amorphous MoO3 with 4.1 OH per nm² (a model of molybdenum's native oxide) versus amorphous SiO2 with 4.1 OH per nm², initial uptake of bis(cyclopentadienyl)ruthenium with no inhibitor, precursor at 10 Pa
functional: transition-state theory on optB88-vdW//r²SCAN+rVV10 (no better than guessing on published processes)
remark: r2SCAN+rVV10 missed its lab check on sticking probabilities; first steps on ideal surfaces, not a film's selectivity; one patch of a glass that a learned potential made; the slab has a lower form; this approach missed its lab check on selectivity; uptake on oxidised Mo is rough
lg of the uptake rate on surface-oxidised Mo relative to that on SiO₂, at 250 °C: 3.8
lg of the uptake rate on surface-oxidised Mo relative to that on SiO₂, at 350 °C: 2.6